Within PET-OMat-S (machine-learned potential), Ga5InAsSb5 (P3m1) (-1.2% uniaxial deformation along [0001]) is found to have a volume of 29.7 A^3/atom.